{"compound": "t-Hf0.5Zr0.5O2:Eu (P42/nmc) with 18.8% Eu on the cation sublattice and 4.69% charge-compensating V_O on the O sublattice", "system": "stress-free, one quasi-random Hf13Zr13Eu6O61 cell", "method": "HSE06 on r2SCAN+rVV10 geometries", "remark": "the same calculation in r2SCAN+rVV10 missed its lab check; the polar phase is strongly distorted; a more distorted form of the stress-free polar phase is lower; the tetragonal cell is distorted, and is tetragonal only on average; nearer to cubic than to tetragonal", "energy difference from the polar Pca2_1 phase, E − E(Pca2_1) [meV per formula unit]": -79.6}